r2SCAN meta-GGA gives LiInGe2O6 (Pbca) a ρ of 4.99 g/cm^3, a formation energy with respect to competing phases of 5 meV per atom and a cohesive energy (E_coh) of 4.80 eV per atom.
r2SCAN meta-GGA gives Co16Si15Bi (#225) a ρ of 7.37 g/cm^3, a formation energy with respect to competing phases of 281 meV per atom, a cohesive energy (E_coh) of 4.79 eV per atom and a total density of states (TDOS) at EF of 0.46 per eV per atom.